Calculated properties

formula; symmetry; case; theory; remark; result; observed
monoclinic InVO4; C2/m; Zr-on-vanadium substitution (site 1 of 2), 1 in 4; MS1; doubtful; calculated largest gap near E_F 1.946 eV; -
monoclinic Ge4Si3C3; Cm; neutral Ge vacancy (next to 1 C), 30-atom cell; B3LYP; doubtful; "calculated largest gap near E_F 0.218 eV; calculated energy gap between occupied and unoccupied states 0.000 eV; total spin moment per cell 0.250 μ_B; largest on-site spin moment 0.118 μ_B"; -
La2YLuO6; P21/c; Mg substituting for Lu, 1 in 4; r²SCAN+rVV10; -; "calculated largest gap near E_F 4.852 eV; calculated energy gap between occupied and unoccupied states 0.000 eV"; -
InAl5P2As4; P1; Si substituting for As (site 1 of 4), 1 in 8; EV93; -; "calculated largest gap near E_F 1.524 eV; calculated energy gap between occupied and unoccupied states 0.000 eV"; -
triclinic Ga2Al3N2P3; P1; neutral P vacancy (site 1 of 3), 30-atom cell; HISS; -; "calculated largest gap near E_F 0.539 eV; calculated energy gap between occupied and unoccupied states 0.539 eV; total spin moment per cell 1 μ_B; largest on-site spin moment 0.150 μ_B"; -
Pb6S2Se3Te; Pm; Ge substituting for Pb (site 5 of 6), 1 in 12; HSE; -; "calculated largest gap near E_F 1.008 eV; calculated energy gap between occupied and unoccupied states 1.008 eV"; -
orthorhombic SrV3O7; Pmmn; Nb-on-vanadium substitution (9-fold site), 1 in 12; HISS; -; "calculated largest gap near E_F 2.770 eV; calculated energy gap between occupied and unoccupied states 2.770 eV; total spin moment per cell 12 μ_B; largest on-site spin moment 0.801 μ_B"; -
Si4C; C2; N substituting for C, 1 in 8; HSE; -; "calculated largest gap near E_F 0.932 eV; calculated energy gap between occupied and unoccupied states 0.000 eV"; Si0.8C0.2 (alloy, amorphous): band gap = 2.0 eV (film, plasma-deposited from SiH4 and C2H4)